Calculated properties

TiI4 adsorbed on the clean Mo(110) surface, coverage 0.89 per nm², intact by r2SCAN+rVV10 (remark: partly dissociated, with a bond stretched by over 18%; at best metastable, as a reacted form is lower in r2SCAN+rVV10) → Bader charge on the adsorbate (net, positive for electron loss) -0.94 e, ΔWF on adsorption -0.80 eV
amorphous InGaZnO4 of low density (5.53 g/cm³), Zn atom (bonded to 4 O; 3.82 Å from the defect) at an O vacancy holding two H (charge +2; as one H on metal and a hydroxyl; the missing O was bonded to 3 In and 1 Ga; nearest metals Ga at 1.9 Å, In at 2.3 Å, In at 2.4 Å, In at 2.6 Å and In at 3.5 Å) by DFT-r2SCAN (remark: not checked against measurements; a learned potential made the glass; includes a lasting rearrangement of the glass; without the cell's charged background, about 0.2 eV higher per unit of positive charge; with the core hole its sign may differ) → initial-state chemical shift of the Zn 1s binding energy from its mean in the defect-free film 0.68 eV, Zn 1s binding energy shift in the initial-state approximation, relative to the same atom without the defect 0.14 eV